HSE06 ΔSCF on r²SCAN geometries run on amorphous indium gallium zinc oxide with an atomic ratio of In:Ga:Zn = 1:1:4, metal with a share of the trapped electrons at interstitial H (charge -1; with two electrons trapped on metals) (remark: not checked against measurements; a learned potential made the glass; most sites may ionize in a larger cell; most sites include a lasting rearrangement of the glass; most sites are probably less stable than at charge +1) finished: dispersion (1 s.d.) of zinc 2p core-level shifts among the 15 such sites occupied by zinc = 0.28 eV